Simulation summary

Crystal & Symmetry & Case & Functional & Remark & Result & lab value \\
\hline
Bi3 I7 Te1 & P3m1, no. 156 & - & HSE06 with spin-orbit coupling & - & offset of the smallest direct gap above the band gap from the HSE06 hybrid functional with spin-orbit interaction 0.11 eV; HSE06 VBM valley splitting 24 meV & - \\
CaTi2Al14Si6 (calcium titanium aluminum silicide) & Fd-3m, no. 227 & wavelength: 555, thickness: 10 & DFT-PBEsol & - & smallest eigenvalue of the plasma frequency tensor 3.73 eV; Ep,mid/Ep,max of the three principal plasma energies 1; spectral reflectance at 555 nm 77 %; −Re(ε)/Im(ε) at a wavelength of 555 nm 1.00; L* 90; CIELAB red–green component 1 & - \\
Sr(ClO2)2 & C2/m & - & r2SCAN+rVV10 & without LO-TO splitting & highest-frequency Γ mode without LO–TO splitting 829 cm^-1 & - \\
OsSe2 & Pnnm & - & r2SCAN+rVV10 & - & total magnetic moment per atom 0.00 Bohr magnetons per atom & - \\
RbOH & Cmc21 & - & r2SCAN+rVV10 & - & total magnetic moment per atom 0.00 Bohr magnetons per atom & - \\
In1 P1 Pb1 Se1 & P3m1, no. 156 & - & rev-vdW-DF2 & - & calculated minimum direct band gap 0.69 eV & - \\
LiYZnN2 & P3m1 & - & DD-r2SCANH with spin-orbit coupling & - & Eg^dir − Eg (DD-r2SCANH) 0.00 eV & - \\
Be1 F4 H2 Zn2 & C2, no. 5 & - & DFT-r2SCAN & - & calculated electronic band gap 5.03 eV & - \\
β-ThCl4 & - & - & r2SCAN+rVV10 & - & density 4.60 g/cm³; energy relative to competing phases 14 meV atom⁻¹; cohesive energy (E_coh) 4.89 eV per atom & density = 4.59 g/cm³ (tetragonal), cohesive energy = 4.75 eV per atom (heats of formation) \\
Cl1 Te1 Y1 & P2_1/m, no. 11 & - & r2SCAN+D4 & - & min. optical phonon freq. (Γ point) 39 cm^-1; highest optical phonon frequency for q → 0 including the nonanalytic term 252 cm^-1 & - \\
NaCaBiSe3 & C2/m & - & r2SCAN+rVV10 & - & total magnetic moment per atom 0.00 Bohr magnetons per atom & - \\
NaCu3Se2 & C2/m & - & r2SCAN+rVV10 & - & total magnetic moment per atom 0.00 Bohr magnetons per atom & - \\
Li4Sr3Mg13P4 & P4/nmm & - & DFT-r2SCAN & - & hyperbolic bandwidth 0.02 eV; chroma 19; L* 87; CIELAB red–green component -2; b* (yellowness/blueness) 19; smallest eigenvalue of the plasma frequency tensor 0.00 eV & - \\
Mg4 N1 O4 Sc1 & I4/mmm, no. 139 & temperature: 300, grain: 20 & Boltzmann equation in r2SCAN & - & average κL at 300 K (BTE, r2SCAN) 25.14 W/m·K; lowest directional κL at 300 K (r2SCAN, phonon BTE) 23.46 W/m·K; max/min LTC anisotropy at 300 K (DFT-r2SCAN + BTE) 1.11; mean fractional phonon linewidth at T = 300 K from r²SCAN Boltzmann transport calculations 1.1 %; fraction of the phonon thermal conductivity carried by interband tunneling at 300 K (r2SCAN BTE) 3 %; phonon thermal conductivity for 20 nm grains at 300 K calculated with r2SCAN 9.9 W/m·K & - \\
InS & I4/mmm & - & DFT-HSE06 & - & calculated electronic band gap 0.58 eV & InS (β, orthorhombic, Pnnm): band gap = 2.07 eV (indirect) \\
CaMg4Pb2Ge & P4/mmm & - & DFT-PBEsol & - & min. optical phonon freq. (Γ point) 36 cm^-1; ω_max(Γ) without LO-TO splitting 251 cm^-1; ν(Ca) for oscillation in unison with its own images 91 cm^-1 & - \\
NaCaSb (sodium calcium antimonide) & Pnma, no. 62 & - & r2SCAN+rVV10 & - & static k value 15.7 & - \\
half-Heusler DyPdSb & - & - & DFT-r2SCAN & - & density 9.21 g/cm³; energy relative to competing phases -155 meV atom⁻¹ & - \\
As2 Rh1 Sb1 Si3 & Cm, no. 8 & - & r2SCAN+rVV10 & - & formation energy from the elements -0.26 eV per atom & - \\
β-CdC2O4 & - & - & r2SCAN+D4 & - & density 4.11 g/cm³; energy relative to competing phases 88 meV atom⁻¹ & - \\
Ga2 Ge2 Mg1 O8 & P-1, no. 2 & - & DFT-r2SCAN & - & density 4.75 g/cm³; cohesive energy (E_coh) 4.97 eV per atom & - \\
I1 Te1 & C2/m, no. 12 & - & r2SCAN+D4 & - & formation energy from the elements -0.06 eV per atom & I1 Te1 (α, P-1): formation enthalpy = -7.91 kJ/mol (298.15 K, e.m.f.) \\
K2O2 (potassium oxide) & Immm, no. 71 & - & r2SCAN+rVV10 & - & total magnetic moment per atom 0.00 Bohr magnetons per atom & - \\
ZrBr (zirconium bromide) & R-3m, no. 166 & - & DFT-r2SCAN & - & current spin polarization (I_maj − I_min)/(I_maj + I_min) 0.0 %; smallest unscreened plasma frequency for any polarisation direction 0.08 eV; largest plasma energy ħω_p along any direction 0.65 eV; ρλ 293.1 10⁻¹⁶ Ω m²; ρ0λ along the optimal transport axis 199.7 10⁻¹⁶ Ω m²; rms group velocity of electrons at the Fermi energy 1.37 10⁵ m/s & - \\